## orthorhombic SnAl4O7 (Pmn21), O self-interstitial (O(i))
r2SCAN with HSE06 band edges results
ZPL for capture of a valence-band hole (initial charge state -1): 2.70 eV
lattice relaxation energy for hole capture by the -1 charge state: 2.42 eV